With r²SCAN+rVV10, we obtain for MeOH adsorbed on bare tetragonal W2N(001), of the β-Mo2N type (coverage 0.68 per nm², intact) (remark: the surface is metastable, as it has a lower form) a shortest bond from adsorbate O to surface W of 2.21 Å, a largest change in C–O bond distance upon adsorption of 0.026 Å, a largest change in O–H bond distance upon adsorption of 0.010 Å and a largest change in C–H bond distance upon adsorption of -0.005 Å.